Calculated properties

Ta3CP2 (space group R32, no. 155) was studied in r2SCAN, where its formation energy equals -0.6 eV per atom.
CrVO4 (space group Cmmm, no. 65) (-2% axial strain in the [001] direction) was studied in PBE, where its magnetic moment equals 0.5 μB per atom.
An isolated sheet of VSe2 (using the NbSe2 cell parameters) was studied in PBEsol, where its magnetic moment equals 0.3 μB per atom.
Within PBE, HfZr2SiO8 (space group C222, no. 21) is found to have a calculated band gap of 3.6 eV.
Within MACE-MPA-0+D3(BJ) (machine-learned potential), Sb4O3S3 (space group C2, no. 5) is found to have a volume of 21 Å³ per atom.
Au3Na5O4 (space group I4/mmm) was studied in MACE-MPA-0 (machine-learned potential), where its shear modulus (Hill average) equals 30.64 GPa, its Young's modulus (Hill average) equals 77.03 GPa, its elastic constant C11 equals 77.86 GPa, its elastic constant C12 equals 26.43 GPa, its elastic constant C13 equals 22.55 GPa and its elastic constant C33 equals 217.6 GPa.
Mg2TlInI8 (space group Cmmm, no. 65) was studied in PBEsol (remark: doubtful: the gap is so narrow that the bands may be crossed or inverted), where its calculated smallest direct gap equals 0.607 eV.
Within EAM (force field), CuAl3 (space group P4/mmm, no. 123) is found to have a shear modulus (Hill average) of 34.74 GPa, a Young's modulus (Hill average) of 92.92 GPa, an energy relative to the P-3m1 structure of -16.54 meV/atom, a Poisson's ratio (Hill average) of 0.338, a longitudinal speed of sound in a polycrystal of 6.058 km/s and a transverse speed of sound in a polycrystal of 3.000 km/s.
Au7In3Sn2Bi3 (space group P3m1, no. 156) was studied in rev-vdW-DF2 (remark: doubtful: it includes the strain energy of another functional's geometry), where its formation energy equals 0.0 eV per atom.
Ti3Mn3Sn2 (space group P-6m2, no. 187) was studied in PBEsol, where its density of states within about 0.2 eV of the Fermi level equals 1.155 states/eV per atom, its spin polarisation near the Fermi level equals -16.80 % and its largest spin moment on one atom equals 1.967 μB.
Within SevenNet-0+D3(BJ) (machine-learned potential), ordered Mg0.5Cd0.5S (space group R3m, no. 160) is found to have a volume of 24 Å³ per atom.
Within PBE, ZrTaCN (space group P3m1, no. 156) is found to have a density of states within about 0.2 eV of the Fermi level of 0.218 states/eV per atom and a mean Fermi velocity of 5.326 10⁵ m/s.
CuAu-I ordered Ga0.5In0.5As (space group P-4m2, no. 115) (under biaxial strain of +1% in the (001) plane, other dimensions fixed) was studied in PBEsol, where its lowest optical phonon at the zone centre (negative if imaginary) equals 60.07 cm⁻¹.
FeB-type TiSi (-2% axial strain in the [100] direction) was studied in PBE, where its density of states within about 0.2 eV of the Fermi level equals 0.305 states/eV per atom, its energy relative to the unstrained cell equals 3.088 meV/atom and its uniaxial stress, positive in tension equals -3.444 GPa.
Measurements on BaZrO3 (Pm-3m) find an electronic permittivity of 4. Within PBE, cubic BaZrO3 (space group Pm-3m) is found to have a lowest optical phonon at the zone centre (negative if imaginary) of 84.70 cm⁻¹, a mean electronic relative permittivity of 4.869, a long-wavelength refractive index (mean over directions) of 2.207 and a birefringence (extraordinary less ordinary index) of 0.000.
Within LDA, HgMgS2 (space group P3m1) is found to have an electron effective mass of 0.11 electron masses.